| compound | theory | result |
|---|---|---|
| cubic KF (100) on top of orthorhombic Bi2SiO5 (100) | r2SCAN+rVV10 | shortest distance across 2.30 Å; interface dipole -2.89 eV |
| P63/mmc Co(0001) on P3121 GaPO4(0001) | r2SCAN+rVV10 | shortest distance across 1.98 Å; interface dipole -1.11 eV |
| monoclinic ZrTe3 (001) on top of cubic MgO (100) | r2SCAN+rVV10 | shortest distance across 3.31 Å; interface dipole -0.0846 eV |
| cubic Au (110) on top of rhombohedral CaGa2As2 (11-20) | r2SCAN+rVV10 | shortest distance across 2.49 Å; interface dipole 1.38 eV |
| hexagonal Hf (0001) on top of 4H SiC (0001)A, fit 2 | r2SCAN+rVV10 | shortest distance across 2.02 Å; interface dipole -0.658 eV |
| tetragonal CoSn2 (101) on top of rhombohedral Ba2BiSbO6 (10-14) | r2SCAN+rVV10 | shortest distance across 1.91 Å; interface dipole 0.250 eV |
| rhombohedral PdCoO2 (0001) on top of tetragonal Mo2N (101) | r2SCAN+rVV10 | shortest distance across 2.39 Å |
| cubic TaIr3 (110) on top of tetragonal ZnSiAs2 (110) | r2SCAN+rVV10 | shortest distance across 2.39 Å; interface dipole -0.334 eV |
| TiO2 (101) [I41/amd] on top of SiO2 (110) [I-42d] | r2SCAN+rVV10 | shortest distance across 1.65 Å |
| cubic PtIn2 (111) on top of cubic BeS (111)B | r2SCAN+rVV10 | shortest distance across 2.18 Å; interface dipole -0.627 eV |
| monoclinic CuAl (10-1) on top of hexagonal AlN (10-10) | r2SCAN+rVV10 | shortest distance across 1.86 Å; interface dipole 0.424 eV |
| hexagonal NbN (10-10) on top of cubic ZnTe (110) | r2SCAN+rVV10 | shortest distance across 2.04 Å; interface dipole 0.426 eV |
| hexagonal Ta2AlC (0001) on top of cubic BAs (110) | r2SCAN+rVV10 | shortest distance across 2.26 Å; interface dipole 0.331 eV |
| P-3m1 MgBr2(0001) on Fd-3m Si(100), fit 4 | r2SCAN+rVV10 | shortest distance across 3.62 Å; interface dipole -0.410 eV |
| P6/mmm ZrB2(11-20) on F-43m GaP(100), fit 2 | r2SCAN+rVV10 | shortest distance across 2.11 Å; interface dipole -0.351 eV |
| trigonal HfTe2 (0001) on top of cubic BaTe (100) | r2SCAN+rVV10 | shortest distance across 3.81 Å; interface dipole 0.424 eV |
| I4/mmm In(110) on P-3m1 Rb2PtC2(10-10) | r2SCAN+rVV10 | shortest distance across 2.72 Å; interface dipole 2.44 eV |
| Fm-3m NbC(100) on Pm-3m YAg(100) | r2SCAN+rVV10 | shortest distance across 2.47 Å; contact potential 0.382 eV |
| I4/mcm Nb5Si3(100) on Fm-3m LiCl(100) | r2SCAN+rVV10 | shortest distance across 2.52 Å; interface dipole 0.902 eV |
| Fm-3m ScSe(100) on Fm-3m K2S(111) | r2SCAN+rVV10 | shortest distance across 3.35 Å; interface dipole 0.433 eV |
| orthorhombic LaRh (111) on top of cubic MgO (100), fit 2 | r2SCAN+rVV10 | shortest distance across 2.55 Å; interface dipole 1.15 eV |
| hexagonal Zr3Al3C5 (0001) on top of orthorhombic SrSnO3 (010) | r2SCAN+rVV10 | shortest distance across 1.80 Å; interface dipole -0.392 eV |
| tetragonal MoB (001) on top of cubic MgO (100) | r2SCAN+rVV10 | shortest distance across 2.62 Å; interface dipole 1.36 eV |
| hexagonal Ru (0001) on top of cubic SrTiO3 (100), fit 2 | r2SCAN+rVV10 | shortest distance across 2.14 Å; interface dipole 0.906 eV |
| P-6m2 WN(10-12) on Fm-3m MgO(100), fit 2 | r2SCAN+rVV10 | shortest distance across 2.15 Å; interface dipole 1.96 eV |
| hexagonal Ru (10-10) on top of tetragonal Pb2ZrTiO6 (110) [perovskite (100)] | r2SCAN+rVV10 | shortest distance across 2.10 Å; interface dipole 0.601 eV |
| cubic Mo (100) on top of cubic MgAl2O4 (110), fit 3 | r2SCAN+rVV10 | shortest distance across 1.98 Å; interface dipole 0.0975 eV |
| cubic Lu2O3 (110) on top of cubic C (110) | r2SCAN+rVV10 | shortest distance across 1.45 Å |
| R-3m PtCoO2(0001) on F-43m GaP(111)A, fit 2 | r2SCAN+rVV10 | shortest distance across 2.27 Å; interface dipole 1.21 eV |
| Im-3m W(110) on Pm-3m BaZrO3(100), fit 2 | r2SCAN+rVV10 | shortest distance across 2.02 Å; interface dipole 1.90 eV |
| W (100) [Im-3m] on top of monoclinic Ta2O5 (111) | r2SCAN+rVV10 | shortest distance across 1.90 Å; interface dipole -0.178 eV |
| Pm-3m SrTiO3(100) on Fd-3m Si(100), fit 4 | r2SCAN+rVV10 | shortest distance across 1.70 Å; interface dipole -1.10 eV |